Relaxed structures from a DFT study of these cases:
- an N vacancy with added 2 F near the interface of pseudomorphic Al0.25Ga0.75N on GaN(0001)
- an N vacancy near the interface of pseudomorphic Al0.25Ga0.75N on GaN(0001)

They can include metastable forms and reference structures, such as a clean host or a free molecule. Learned potentials proposed many of the starting structures, and made any amorphous part.

A periodic cell (Al20F2Ga140N159, net moment 1 μB), relaxed in r2SCAN:
321
Lattice="12.7344 0 0 0 11.0283 0 0 0 25.7721" pbc="T T T"
N 3.181 1.838 0.661
N 6.363 1.839 0.707
N 9.544 1.836 0.658
N 12.729 1.838 0.707
N 1.585 4.594 0.709
N 4.772 4.593 0.708
N 7.95 4.595 0.705
N 11.138 4.593 0.706
N 3.179 7.353 0.709
N 6.363 7.352 0.662
N 9.544 7.354 0.704
N 12.731 7.352 0.66
N 1.589 10.107 0.704
N 4.77 10.108 0.708
N 7.955 10.107 0.708
N 11.135 10.105 0.704
Ga 1.594 0.919 1.323
Ga 4.767 0.921 1.33
Ga 7.958 0.92 1.33
Ga 11.129 0.919 1.323
Ga 3.179 3.669 1.33
Ga 6.362 3.675 1.341
Ga 9.542 3.668 1.323
Ga 12.728 3.675 1.339
Ga 1.582 6.436 1.329
Ga 4.777 6.435 1.329
Ga 7.948 6.436 1.33
Ga 11.141 6.438 1.322
Ga 3.179 9.191 1.34
Ga 6.362 9.183 1.332
Ga 9.545 9.189 1.342
Ga 12.729 9.185 1.326
N 1.591 0.914 3.276
N 4.767 0.918 3.285
N 7.951 0.917 3.284
N 11.126 0.913 3.275
N 3.175 3.672 3.288
N 6.357 3.673 3.292
N 9.534 3.669 3.275
N 12.724 3.673 3.293
N 1.582 6.435 3.288
N 4.772 6.432 3.283
N 7.949 6.433 3.285
N 11.133 6.438 3.274
N 3.178 9.191 3.291
N 6.359 9.186 3.287
N 9.541 9.187 3.292
N 12.726 9.19 3.28
Ga 3.176 1.832 3.917
Ga 6.36 1.835 3.921
Ga 9.54 1.835 3.918
Ga 12.724 1.82 3.894
Ga 1.584 4.594 3.913
Ga 4.769 4.596 3.917
Ga 7.948 4.594 3.918
Ga 11.12 4.599 3.895
Ga 9.54 7.35 3.921
Ga 3.183 7.354 3.911
Ga 6.361 7.351 3.926
Ga 12.72 7.355 3.912
Ga 1.584 10.106 3.918
Ga 4.771 10.109 3.922
Ga 7.95 10.108 3.922
Ga 11.133 10.105 3.918
N 12.719 1.804 5.842
N 11.104 4.602 5.843
N 3.175 1.831 5.876
N 6.357 1.835 5.878
N 9.537 1.834 5.872
N 1.575 4.593 5.886
N 4.767 4.596 5.877
N 7.942 4.595 5.873
N 6.357 7.35 5.882
N 9.539 7.348 5.878
N 3.186 7.359 5.867
N 12.714 7.358 5.867
N 1.582 10.105 5.876
N 4.769 10.11 5.88
N 7.949 10.106 5.878
N 11.129 10.101 5.875
Ga 12.675 3.644 6.416
Ga 1.58 0.913 6.504
Ga 4.77 0.917 6.515
Ga 7.947 0.914 6.513
Ga 11.124 0.907 6.503
Ga 3.188 3.666 6.482
Ga 6.358 3.672 6.512
Ga 9.528 3.672 6.502
Ga 4.768 6.433 6.517
Ga 7.949 6.431 6.514
Ga 11.13 6.429 6.508
Ga 1.583 6.465 6.463
Ga 3.177 9.195 6.512
Ga 6.359 9.188 6.515
Ga 9.538 9.184 6.513
Ga 12.722 9.192 6.513
N 12.649 3.625 8.349
N 1.586 6.458 8.431
N 1.584 0.921 8.469
N 4.763 0.926 8.476
N 7.946 0.912 8.47
N 11.122 0.905 8.462
N 3.164 3.68 8.479
N 6.351 3.672 8.469
N 9.523 3.667 8.457
N 4.765 6.43 8.479
N 7.95 6.432 8.472
N 11.14 6.424 8.473
N 3.176 9.196 8.472
N 6.359 9.188 8.472
N 9.541 9.182 8.473
N 12.728 9.188 8.474
Ga 1.514 4.584 8.751
Ga 3.171 1.838 9.106
Ga 6.362 1.836 9.111
Ga 9.535 1.833 9.1
Ga 12.713 1.825 9.07
Ga 4.772 4.597 9.116
Ga 7.945 4.595 9.1
Ga 11.109 4.583 9.09
Ga 9.543 7.346 9.11
Ga 12.727 7.349 9.105
Ga 3.18 7.359 9.103
Ga 6.361 7.352 9.112
Ga 1.583 10.112 9.111
Ga 4.773 10.112 9.102
Ga 7.95 10.104 9.109
Ga 11.13 10.102 9.101
F 0.752 4.713 10.498
N 12.724 1.833 11.043
N 3.189 1.842 11.072
N 6.376 1.836 11.075
N 9.539 1.835 11.061
N 4.867 4.591 11.068
N 7.962 4.614 11.057
N 11.022 4.6 11.063
N 3.21 7.413 11.062
N 6.364 7.352 11.068
N 9.549 7.355 11.069
N 12.726 7.372 11.072
N 1.587 10.135 11.076
N 4.797 10.121 11.062
N 7.955 10.105 11.069
N 11.132 10.113 11.062
Ga 1.589 0.939 11.728
Ga 4.808 0.895 11.722
Ga 7.962 0.905 11.714
Ga 11.117 0.905 11.705
Ga 12.491 3.591 11.72
Ga 6.437 3.673 11.709
Ga 9.489 3.665 11.722
Ga 4.777 6.433 11.722
Ga 7.957 6.442 11.712
Ga 11.129 6.435 11.717
Ga 3.206 9.246 11.703
Ga 6.374 9.181 11.713
Ga 9.544 9.188 11.702
Ga 12.717 9.227 11.718
Ga 1.61 6.717 11.83
Ga 3.528 3.519 11.883
F 2.378 4.973 11.854
N 0.033 3.701 13.609
N 1.637 0.945 13.684
N 4.764 0.927 13.682
N 8.002 0.937 13.675
N 11.125 0.954 13.666
N 9.564 3.643 13.681
N 6.397 3.676 13.659
N 4.807 6.448 13.684
N 1.55 6.523 13.747
N 7.934 6.452 13.674
N 11.178 6.463 13.677
N 3.195 9.206 13.654
N 6.376 9.151 13.675
N 9.558 9.198 13.65
N 12.732 9.173 13.678
N 3.269 3.58 13.786
Ga 0.018 1.847 14.296
Al 3.209 1.795 14.343
Ga 6.385 1.839 14.304
Al 9.559 1.842 14.284
Ga 1.644 4.614 14.257
Ga 4.829 4.604 14.349
Ga 7.979 4.602 14.308
Ga 11.152 4.613 14.298
Ga 3.208 7.379 14.33
Al 6.375 7.352 14.283
Ga 9.55 7.361 14.296
Al 12.713 7.383 14.321
Ga 1.596 10.112 14.302
Ga 4.793 10.104 14.306
Ga 7.966 10.11 14.296
Ga 11.142 10.125 14.298
N 3.194 1.819 16.217
N 9.559 1.842 16.174
N 0.01 1.884 16.244
N 1.575 4.581 16.224
N 11.187 4.582 16.245
N 6.375 7.354 16.176
N 12.728 7.364 16.2
N 6.376 1.877 16.258
N 4.828 4.585 16.286
N 7.941 4.581 16.259
N 3.197 7.396 16.272
N 9.555 7.393 16.25
N 1.627 10.092 16.256
N 4.754 10.091 16.259
N 7.996 10.094 16.251
N 11.116 10.101 16.251
Al 0.017 3.685 16.846
Ga 1.599 0.92 16.872
Ga 4.787 0.917 16.877
Ga 7.975 0.924 16.859
Ga 11.143 0.931 16.856
Ga 3.193 3.669 16.856
Al 6.385 3.676 16.87
Ga 9.563 3.671 16.858
Ga 1.59 6.44 16.852
Ga 4.795 6.446 16.877
Ga 7.959 6.441 16.861
Ga 11.148 6.441 16.865
Ga 0.001 9.194 16.869
Al 3.19 9.198 16.865
Ga 6.377 9.183 16.861
Al 9.556 9.195 16.853
N 0.009 3.681 18.735
N 9.556 9.193 18.741
N 1.626 0.94 18.82
N 4.752 0.938 18.825
N 8 0.94 18.812
N 11.116 0.943 18.809
N 3.189 3.641 18.811
N 9.559 3.64 18.81
N 6.377 3.676 18.753
N 1.563 6.454 18.808
N 4.815 6.457 18.824
N 7.931 6.455 18.814
N 11.178 6.453 18.815
N 0.004 9.157 18.818
N 3.187 9.196 18.751
N 6.373 9.153 18.814
Al 3.189 1.84 19.416
Ga 6.377 1.845 19.425
Al 9.557 1.841 19.415
Ga 0.004 1.851 19.418
Ga 1.593 4.595 19.417
Ga 4.787 4.593 19.419
Ga 7.962 4.595 19.42
Ga 11.156 4.593 19.417
Al 0.004 7.354 19.414
Ga 3.186 7.362 19.419
Al 6.374 7.355 19.422
Ga 9.555 7.362 19.419
Ga 1.601 10.109 19.425
Ga 4.776 10.105 19.424
Ga 7.971 10.108 19.417
Ga 11.14 10.111 19.418
N 3.186 1.84 21.302
N 9.553 1.84 21.3
N 0.002 7.353 21.3
N 6.37 7.354 21.306
N 0.002 1.879 21.372
N 6.371 1.877 21.376
N 1.561 4.577 21.371
N 4.811 4.577 21.373
N 7.93 4.578 21.373
N 11.179 4.577 21.37
N 3.185 7.391 21.373
N 9.553 7.392 21.372
N 1.627 10.092 21.376
N 4.745 10.09 21.376
N 7.994 10.092 21.371
N 11.111 10.093 21.371
Ga 1.6 0.926 21.975
Ga 4.771 0.924 21.976
Ga 7.968 0.923 21.976
Ga 11.138 0.925 21.974
Al 0.002 3.678 21.976
Ga 3.185 3.67 21.975
Al 6.37 3.678 21.976
Ga 9.553 3.67 21.974
Ga 1.586 6.438 21.975
Ga 4.783 6.438 21.976
Ga 7.955 6.438 21.976
Ga 11.151 6.438 21.973
Ga 0 9.183 21.974
Al 3.185 9.191 21.978
Ga 6.37 9.184 21.978
Al 9.552 9.192 21.975
N 1.625 0.94 23.928
N 4.739 0.94 23.929
N 7.992 0.939 23.928
N 11.106 0.94 23.927
N 3.182 3.636 23.928
N 9.549 3.636 23.927
N -0.001 3.677 23.865
N 6.365 3.676 23.865
N 1.556 6.453 23.928
N 4.809 6.454 23.929
N 7.922 6.454 23.928
N 11.176 6.454 23.927
N 12.732 9.15 23.926
N 3.183 9.19 23.866
N 6.366 9.15 23.93
N 9.549 9.191 23.864
Al 3.183 1.839 24.538
Ga 6.366 1.843 24.529
Al 9.548 1.838 24.536
Ga 12.733 1.843 24.528
Ga 1.587 4.593 24.53
Ga 4.778 4.593 24.529
Ga 7.953 4.594 24.528
Ga 11.144 4.593 24.528
Ga 3.182 7.356 24.53
Al 6.366 7.353 24.538
Ga 9.548 7.357 24.527
Al 12.733 7.352 24.536
Ga 1.594 10.107 24.526
Ga 4.771 10.107 24.53
Ga 7.961 10.107 24.53
Ga 11.136 10.106 24.527

A periodic cell (Al20F2Ga140N159, net moment 1 μB), relaxed in r2SCAN:
321
Lattice="12.7344 0 0 0 11.0283 0 0 0 25.7721" pbc="T T T"
N -0.001 1.845 0.707
N 3.184 1.843 0.662
N 6.368 1.845 0.706
N 9.55 1.843 0.662
N 1.59 4.599 0.709
N 4.778 4.598 0.707
N 7.958 4.599 0.707
N 11.144 4.597 0.707
N -0.001 7.357 0.662
N 3.184 7.36 0.707
N 6.369 7.358 0.659
N 9.549 7.359 0.706
N 1.593 10.115 0.702
N 4.776 10.114 0.704
N 7.96 10.113 0.708
N 11.139 10.114 0.706
Ga 1.596 0.927 1.327
Ga 4.772 0.927 1.327
Ga 7.964 0.926 1.331
Ga 11.136 0.927 1.33
Ga -0.001 3.681 1.342
Ga 3.184 3.675 1.33
Ga 6.369 3.68 1.34
Ga 9.55 3.674 1.33
Ga 1.587 6.442 1.328
Ga 4.783 6.441 1.323
Ga 7.954 6.441 1.33
Ga 11.144 6.44 1.325
Ga -0.001 9.193 1.323
Ga 3.184 9.199 1.335
Ga 6.368 9.189 1.33
Ga 9.55 9.195 1.342
N 1.593 0.929 3.281
N 4.778 0.928 3.281
N 7.962 0.927 3.286
N 11.139 0.929 3.285
N 0 3.684 3.296
N 3.186 3.682 3.288
N 6.371 3.683 3.29
N 9.551 3.681 3.286
N 1.59 6.445 3.286
N 4.784 6.443 3.275
N 7.957 6.441 3.286
N 11.139 6.44 3.278
N -0.001 9.204 3.276
N 3.185 9.207 3.283
N 6.369 9.195 3.285
N 9.551 9.197 3.293
Ga 0 1.842 3.917
Ga 3.186 1.84 3.914
Ga 6.37 1.846 3.92
Ga 9.55 1.846 3.926
Ga 1.594 4.604 3.915
Ga 4.782 4.607 3.91
Ga 7.962 4.603 3.922
Ga 11.139 4.604 3.916
Ga 3.196 7.369 3.897
Ga 6.37 7.36 3.925
Ga 9.549 7.359 3.92
Ga 12.723 7.369 3.9
Ga 1.591 10.119 3.916
Ga 4.78 10.119 3.917
Ga 7.959 10.117 3.922
Ga 11.141 10.12 3.919
N 3.206 7.382 5.846
N 12.711 7.381 5.846
N -0.001 1.844 5.878
N 3.187 1.836 5.868
N 9.549 1.849 5.881
N 6.371 1.85 5.877
N 1.596 4.612 5.888
N 4.788 4.611 5.866
N 7.963 4.605 5.88
N 11.14 4.606 5.877
N 6.369 7.36 5.88
N 9.549 7.36 5.876
N 1.591 10.123 5.873
N 4.784 10.123 5.872
N 7.959 10.119 5.878
N 11.137 10.123 5.875
Ga 1.592 6.499 6.421
Ga 1.592 0.929 6.514
Ga 4.785 0.927 6.509
Ga 7.959 0.926 6.515
Ga 11.136 0.927 6.513
Ga 3.213 3.671 6.466
Ga 6.373 3.686 6.514
Ga 9.549 3.684 6.516
Ga 12.721 3.678 6.487
Ga 4.776 6.446 6.51
Ga 7.96 6.442 6.514
Ga 11.14 6.445 6.505
Ga 3.19 9.213 6.505
Ga 6.37 9.198 6.513
Ga 9.549 9.197 6.511
Ga 12.73 9.212 6.504
N 3.206 3.673 8.435
N 1.59 6.532 8.352
N 1.59 0.937 8.477
N 4.784 0.933 8.464
N 7.96 0.924 8.473
N 11.139 0.929 8.469
N 0.012 3.69 8.489
N 6.368 3.687 8.476
N 9.559 3.683 8.478
N 4.768 6.442 8.474
N 7.96 6.439 8.471
N 11.146 6.438 8.469
N 3.191 9.224 8.463
N 6.37 9.194 8.47
N 9.549 9.191 8.47
N 12.733 9.215 8.464
Ga 1.62 4.67 8.768
Ga 3.191 1.839 9.099
Ga 6.372 1.847 9.109
Ga 9.548 1.842 9.11
Ga 12.728 1.834 9.118
Ga 4.776 4.607 9.107
Ga 7.963 4.604 9.102
Ga 11.144 4.606 9.109
Ga 3.189 7.39 9.094
Ga 6.369 7.358 9.107
Ga 9.551 7.354 9.109
Ga 12.733 7.376 9.07
Ga 1.594 10.125 9.109
Ga 4.789 10.125 9.102
Ga 7.959 10.113 9.109
Ga 11.136 10.115 9.099
F 2.157 5.302 10.502
N 0.004 7.356 11.039
N 12.657 1.733 11.071
N 3.222 1.784 11.056
N 6.38 1.847 11.071
N 9.539 1.831 11.07
N 4.788 4.601 11.077
N 7.961 4.602 11.063
N 11.133 4.589 11.076
N 6.381 7.345 11.063
N 9.562 7.324 11.069
N 3.255 7.478 11.067
N 1.589 10.125 11.072
N 4.822 10.125 11.06
N 7.962 10.102 11.07
N 11.12 10.063 11.058
Ga 11.079 0.836 11.719
Ga 1.583 0.933 11.72
Ga 4.819 0.895 11.716
Ga 7.955 0.908 11.715
F 1.507 3.706 11.749
Ga 6.396 3.679 11.708
Ga 9.506 3.665 11.72
Ga 7.963 6.431 11.716
Ga 11.156 6.428 11.725
Ga 4.785 6.455 11.715
Ga 1.648 6.706 11.733
Ga 6.381 9.177 11.712
Ga 9.537 9.158 11.701
Ga 12.726 9.21 11.705
Ga 3.221 9.278 11.711
Ga 3.404 3.524 11.816
Ga 12.413 3.443 11.865
N 1.567 6.423 13.634
N 9.544 9.174 13.649
N 1.617 0.941 13.683
N 4.749 0.925 13.679
N 7.984 0.927 13.676
N 11.094 0.906 13.682
N 3.234 3.619 13.731
N 9.534 3.629 13.68
N 6.369 3.67 13.655
N 4.81 6.447 13.676
N 7.927 6.441 13.677
N 11.171 6.439 13.68
N 0.002 9.138 13.667
N 6.368 9.145 13.674
N 3.185 9.193 13.658
N 12.643 3.637 13.751
Al 3.191 1.81 14.313
Ga 6.368 1.832 14.302
Al 9.541 1.824 14.29
Ga 12.714 1.788 14.345
Ga 1.576 4.549 14.255
Ga 4.801 4.602 14.33
Ga 7.95 4.589 14.306
Ga 3.198 7.35 14.298
Al 6.372 7.348 14.284
Ga 9.544 7.345 14.299
Al 12.729 7.337 14.281
Ga 1.59 10.103 14.297
Ga 4.784 10.1 14.305
Ga 7.958 10.1 14.295
Ga 11.133 10.082 14.301
Ga 11.091 4.601 14.353
N 3.18 1.821 16.194
N 9.548 1.831 16.181
N 1.553 4.563 16.223
N 0.001 7.338 16.167
N 6.366 7.346 16.175
N 3.179 7.378 16.245
N 6.364 1.869 16.255
N 12.727 1.851 16.282
N 4.809 4.575 16.272
N 7.922 4.57 16.258
N 11.154 4.577 16.287
N 9.547 7.38 16.252
N 1.619 10.081 16.25
N 4.744 10.082 16.256
N 7.988 10.084 16.251
N 11.109 10.075 16.254
Ga 1.584 6.419 16.85
Ga 1.596 0.906 16.875
Ga 4.771 0.912 16.867
Ga 7.961 0.914 16.86
Ga 11.124 0.905 16.871
Ga 3.177 3.662 16.852
Al 6.366 3.668 16.865
Ga 9.537 3.657 16.876
Al 12.727 3.667 16.851
Ga 4.782 6.435 16.864
Ga 7.95 6.43 16.861
Ga 11.144 6.437 16.869
Ga -0.001 9.171 16.857
Al 3.181 9.182 16.852
Ga 6.368 9.175 16.86
Al 9.546 9.181 16.855
N 6.365 3.67 18.75
N 12.733 3.671 18.74
N 3.181 9.184 18.74
N 9.548 9.184 18.743
N 1.623 0.93 18.822
N 4.742 0.932 18.817
N 7.989 0.932 18.813
N 11.104 0.929 18.82
N 3.179 3.633 18.807
N 9.545 3.63 18.823
N 1.557 6.444 18.804
N 4.806 6.45 18.814
N 7.924 6.447 18.814
N 11.174 6.451 18.818
N -0.001 9.144 18.81
N 6.366 9.146 18.812
Al 3.182 1.834 19.416
Ga 6.366 1.839 19.422
Al 9.546 1.831 19.423
Ga 12.731 1.84 19.417
Ga 1.583 4.585 19.417
Ga 4.777 4.587 19.416
Ga 7.949 4.588 19.424
Ga 11.147 4.587 19.417
Al 0 7.346 19.416
Al 6.366 7.348 19.418
Ga 3.18 7.353 19.416
Ga 9.547 7.355 19.421
Ga 1.596 10.098 19.42
Ga 4.767 10.099 19.417
Ga 7.963 10.101 19.418
Ga 11.135 10.097 19.419
N 3.183 1.837 21.302
N 9.548 1.835 21.306
N 0 7.349 21.301
N 6.366 7.35 21.302
N 6.366 1.874 21.374
N 12.732 1.875 21.371
N 1.557 4.574 21.37
N 4.806 4.574 21.37
N 7.924 4.574 21.375
N 11.174 4.574 21.371
N 3.181 7.388 21.37
N 9.549 7.388 21.373
N 1.623 10.087 21.373
N 4.74 10.087 21.371
N 7.99 10.088 21.372
N 11.108 10.086 21.372
Ga 1.597 0.922 21.973
Ga 4.767 0.921 21.975
Ga 7.964 0.92 21.978
Ga 11.135 0.92 21.975
Ga 3.182 3.667 21.975
Al 6.365 3.674 21.976
Ga 9.549 3.667 21.976
Al 12.733 3.674 21.975
Ga 1.584 6.434 21.975
Ga 4.78 6.435 21.974
Ga 7.951 6.436 21.976
Ga 11.148 6.435 21.974
Al 3.182 9.188 21.975
Ga 6.366 9.181 21.975
Al 9.549 9.188 21.976
Ga 12.733 9.18 21.976
N 1.626 0.942 23.926
N 4.739 0.941 23.928
N 7.993 0.94 23.93
N 11.107 0.941 23.928
N 3.182 3.637 23.928
N 9.55 3.637 23.928
N -0.001 3.678 23.865
N 6.366 3.677 23.865
N 1.556 6.454 23.928
N 4.809 6.455 23.927
N 7.923 6.455 23.928
N 11.177 6.454 23.928
N 3.183 9.191 23.864
N 6.367 9.152 23.927
N 9.549 9.192 23.865
N 12.733 9.151 23.928
Ga -0.001 1.844 24.529
Al 3.183 1.84 24.537
Ga 6.367 1.844 24.529
Al 9.55 1.84 24.538
Ga 1.587 4.594 24.53
Ga 4.779 4.594 24.529
Ga 7.954 4.595 24.529
Ga 11.145 4.594 24.529
Al -0.001 7.354 24.538
Ga 3.183 7.358 24.528
Al 6.367 7.354 24.536
Ga 9.55 7.359 24.529
Ga 1.595 10.109 24.526
Ga 4.772 10.109 24.527
Ga 7.962 10.108 24.53
Ga 11.137 10.109 24.528

A periodic cell (Al20F2Ga140N159, net moment 1 μB), relaxed in r2SCAN:
321
Lattice="12.7344 0 0 0 11.0283 0 0 0 25.7721" pbc="T T T"
N 0.001 1.84 0.707
N 3.187 1.836 0.661
N 6.372 1.838 0.703
N 9.553 1.837 0.661
N 1.593 4.594 0.709
N 4.781 4.593 0.706
N 7.963 4.595 0.705
N 11.147 4.593 0.708
N 0.002 7.351 0.663
N 3.185 7.354 0.706
N 6.372 7.352 0.659
N 9.553 7.354 0.707
N 1.596 10.106 0.704
N 4.778 10.105 0.704
N 7.964 10.107 0.708
N 11.143 10.108 0.708
Ga 1.598 0.919 1.323
Ga 4.777 0.918 1.323
Ga 7.968 0.92 1.33
Ga 11.139 0.921 1.33
Ga 0.003 3.675 1.342
Ga 3.187 3.669 1.327
Ga 6.374 3.673 1.335
Ga 9.554 3.668 1.329
Ga 1.589 6.436 1.33
Ga 4.785 6.438 1.322
Ga 7.957 6.436 1.33
Ga 11.149 6.435 1.329
Ga 0.002 9.185 1.328
Ga 3.187 9.191 1.338
Ga 6.371 9.183 1.33
Ga 9.553 9.189 1.344
N 1.595 0.913 3.276
N 4.787 0.912 3.275
N 7.969 0.916 3.284
N 11.145 0.918 3.285
N 0.006 3.674 3.296
N 3.192 3.67 3.285
N 6.381 3.671 3.283
N 9.558 3.671 3.284
N 1.595 6.434 3.288
N 4.787 6.438 3.274
N 7.964 6.432 3.285
N 11.147 6.432 3.284
N 0.003 9.189 3.283
N 3.189 9.191 3.288
N 6.375 9.185 3.285
N 9.556 9.188 3.295
Ga 0.005 1.831 3.914
Ga 3.192 1.821 3.897
Ga 6.376 1.833 3.915
Ga 9.556 1.836 3.924
Ga 1.599 4.594 3.914
Ga 4.795 4.599 3.895
Ga 7.969 4.594 3.918
Ga 11.145 4.595 3.917
Ga 9.556 7.35 3.923
Ga -0.001 7.354 3.915
Ga 3.196 7.353 3.909
Ga 6.375 7.35 3.924
Ga 1.596 10.105 3.918
Ga 4.785 10.105 3.918
Ga 7.964 10.107 3.922
Ga 11.147 10.109 3.922
N 3.196 1.804 5.844
N 4.81 4.601 5.844
N 0.007 1.831 5.875
N 6.378 1.833 5.87
N 9.558 1.835 5.879
N 1.607 4.592 5.886
N 7.974 4.595 5.873
N 11.148 4.596 5.877
N 6.376 7.347 5.88
N 9.559 7.349 5.881
N 3.201 7.356 5.866
N 12.73 7.358 5.87
N 1.598 10.104 5.876
N 4.787 10.1 5.875
N 7.966 10.105 5.878
N 11.147 10.11 5.88
Ga 3.24 3.644 6.417
Ga 1.6 0.913 6.504
Ga 4.792 0.907 6.503
Ga 7.967 0.913 6.513
Ga 11.146 0.916 6.515
Ga 6.387 3.671 6.502
Ga 9.557 3.672 6.512
Ga 12.728 3.665 6.483
Ga 4.785 6.428 6.509
Ga 7.967 6.43 6.514
Ga 11.147 6.432 6.517
Ga 1.599 6.463 6.465
Ga 0.004 9.195 6.512
Ga 3.193 9.191 6.513
Ga 6.377 9.184 6.513
Ga 9.556 9.187 6.515
N 3.267 3.625 8.347
N 1.595 6.456 8.434
N 1.598 0.92 8.468
N 4.795 0.904 8.462
N 7.97 0.911 8.47
N 11.153 0.926 8.476
N 0.017 3.679 8.483
N 6.394 3.666 8.459
N 9.565 3.672 8.467
N 4.776 6.423 8.473
N 7.966 6.431 8.472
N 11.151 6.429 8.48
N 0.006 9.196 8.469
N 3.188 9.187 8.477
N 6.375 9.181 8.47
N 9.557 9.187 8.475
Ga 1.668 4.582 8.757
Ga 0.011 1.836 9.108
Ga 3.204 1.826 9.068
Ga 6.382 1.831 9.102
Ga 9.554 1.837 9.108
Ga 4.805 4.581 9.091
Ga 7.973 4.594 9.1
Ga 11.141 4.597 9.117
Ga 3.189 7.347 9.107
Ga 6.373 7.346 9.107
Ga 0 7.361 9.101
Ga 9.554 7.35 9.115
Ga 1.596 10.111 9.11
Ga 4.788 10.101 9.101
Ga 7.963 10.104 9.109
Ga 11.145 10.112 9.102
F 2.451 4.704 10.497
N 3.192 1.836 11.038
N 6.376 1.831 11.066
N 9.537 1.838 11.069
N 12.725 1.837 11.076
N 4.894 4.598 11.064
N 7.958 4.613 11.057
N 11.037 4.592 11.069
N 9.551 7.349 11.074
N 3.189 7.368 11.077
N 6.366 7.358 11.064
N 12.701 7.423 11.057
N 1.589 10.135 11.075
N 4.787 10.112 11.062
N 7.954 10.104 11.069
N 11.12 10.123 11.062
Ga 1.596 0.939 11.726
Ga 4.795 0.904 11.705
Ga 7.956 0.904 11.714
Ga 11.103 0.896 11.721
Ga 3.431 3.587 11.734
Ga 6.429 3.664 11.711
Ga 9.477 3.67 11.721
Ga 4.79 6.433 11.716
Ga 7.955 6.441 11.712
Ga 11.142 6.434 11.723
Ga 3.198 9.228 11.705
Ga 6.37 9.185 11.713
Ga 9.54 9.182 11.702
Ga 12.707 9.248 11.716
F 0.792 4.985 11.797
Ga 1.564 6.721 11.826
Ga 12.388 3.523 11.867
N 3.155 3.662 13.635
N 1.61 0.943 13.681
N 7.978 0.935 13.675
N 11.09 0.929 13.681
N 4.73 0.952 13.666
N 9.521 3.64 13.685
N 6.355 3.677 13.658
N 11.175 6.448 13.685
N 1.57 6.52 13.742
N 4.802 6.46 13.676
N 7.92 6.452 13.674
N 3.183 9.206 13.652
N 6.358 9.16 13.674
N 9.54 9.187 13.651
N 12.721 9.17 13.678
N 12.654 3.616 13.757
Al 3.166 1.843 14.282
Ga 6.359 1.841 14.298
Al 9.532 1.838 14.291
Ga 1.54 4.613 14.257
Ga 4.77 4.612 14.3
Ga 7.938 4.602 14.309
Ga 11.091 4.605 14.348
Ga 3.206 7.382 14.333
Al 6.365 7.36 14.282
Ga 9.542 7.353 14.296
Al 12.712 7.378 14.317
Ga 1.587 10.112 14.3
Ga 4.773 10.123 14.297
Ga 7.951 10.109 14.296
Ga 11.121 10.106 14.305
Ga 12.711 1.791 14.355
N 3.172 1.848 16.169
N 9.54 1.841 16.182
N 1.543 4.582 16.225
N 4.791 4.581 16.247
N 6.359 7.357 16.174
N 12.717 7.362 16.197
N 6.357 1.877 16.25
N 12.722 1.859 16.289
N 7.913 4.582 16.259
N 11.149 4.586 16.284
N 3.185 7.398 16.273
N 9.54 7.391 16.252
N 1.617 10.094 16.254
N 4.736 10.101 16.25
N 7.981 10.094 16.251
N 11.099 10.092 16.258
Ga 1.595 0.921 16.871
Ga 4.759 0.931 16.856
Ga 7.953 0.924 16.859
Ga 11.117 0.918 16.876
Ga 3.164 3.679 16.851
Al 6.353 3.678 16.854
Ga 9.53 3.668 16.874
Al 12.721 3.678 16.852
Ga 1.577 6.44 16.853
Ga 4.779 6.441 16.865
Ga 7.943 6.442 16.861
Ga 11.132 6.446 16.877
Al 3.179 9.2 16.863
Ga 6.358 9.188 16.857
Al 9.539 9.191 16.857
Ga 12.725 9.193 16.869
N 6.357 3.679 18.741
N 12.728 3.68 18.741
N 3.177 9.196 18.748
N 9.543 9.192 18.744
N 1.622 0.941 18.819
N 4.734 0.943 18.809
N 7.983 0.94 18.812
N 11.098 0.939 18.824
N 3.173 3.642 18.805
N 9.539 3.638 18.822
N 1.552 6.454 18.808
N 4.804 6.454 18.815
N 7.919 6.456 18.814
N 11.167 6.457 18.824
N 6.359 9.155 18.811
N 12.728 9.158 18.819
Al 3.178 1.843 19.417
Ga 6.36 1.848 19.416
Al 9.54 1.839 19.423
Ga 12.728 1.848 19.417
Ga 1.578 4.595 19.417
Ga 4.772 4.593 19.417
Ga 7.942 4.595 19.42
Ga 11.141 4.593 19.419
Ga 3.177 7.361 19.415
Al 6.361 7.356 19.417
Ga 9.542 7.362 19.423
Al 12.729 7.355 19.418
Ga 1.592 10.109 19.424
Ga 4.764 10.111 19.418
Ga 7.957 10.108 19.417
Ga 11.128 10.106 19.424
N 3.18 1.842 21.301
N 9.546 1.839 21.306
N 6.363 7.354 21.302
N 12.732 7.354 21.303
N 6.363 1.878 21.37
N 12.73 1.878 21.372
N 1.555 4.578 21.371
N 4.803 4.577 21.37
N 7.92 4.578 21.373
N 11.171 4.577 21.373
N 3.18 7.392 21.37
N 9.546 7.392 21.375
N 1.621 10.092 21.376
N 4.739 10.093 21.371
N 7.988 10.092 21.371
N 11.105 10.091 21.376
Ga 1.595 0.926 21.975
Ga 4.765 0.925 21.974
Ga 7.961 0.923 21.976
Ga 11.132 0.924 21.976
Ga 3.179 3.671 21.976
Al 6.363 3.678 21.975
Ga 9.546 3.67 21.975
Al 12.73 3.678 21.976
Ga 1.582 6.438 21.975
Ga 4.778 6.439 21.973
Ga 7.948 6.439 21.976
Ga 11.146 6.438 21.975
Al 3.181 9.191 21.974
Ga 6.364 9.185 21.974
Al 9.546 9.192 21.978
Ga 12.73 9.183 21.977
N 1.626 0.94 23.928
N 4.74 0.939 23.927
N 7.993 0.939 23.928
N 11.107 0.939 23.929
N 3.183 3.636 23.928
N 9.55 3.636 23.928
N -0.001 3.677 23.865
N 6.367 3.676 23.864
N 1.556 6.453 23.928
N 4.81 6.454 23.927
N 7.924 6.454 23.928
N 11.177 6.454 23.929
N 12.733 9.15 23.929
N 3.183 9.19 23.863
N 6.367 9.15 23.927
N 9.55 9.191 23.867
Ga -0.001 1.843 24.529
Al 3.184 1.838 24.537
Ga 6.368 1.842 24.527
Al 9.55 1.838 24.538
Ga 1.587 4.593 24.53
Ga 4.779 4.593 24.528
Ga 7.955 4.594 24.528
Ga 11.146 4.593 24.529
Al 0 7.352 24.539
Ga 3.183 7.357 24.528
Al 6.368 7.353 24.536
Ga 9.55 7.357 24.53
Ga 1.595 10.107 24.526
Ga 4.772 10.106 24.527
Ga 7.962 10.107 24.53
Ga 11.138 10.107 24.53
